triclinic GaO(CH$_4$N$_2$)(CH$_4$PO$_3$N$_2$)(CH$_5$PO$_3$N$_2$)$_2$(OH)$_2$ (space group #1) was studied in r²SCAN+rVV10, where its formation energy equals -0.8 eV/atom.
Within r²SCAN+rVV10, cubic NaAg$_3$TiTe$_4$ (space group #215) is found to have a formation energy of -0.5 eV/atom.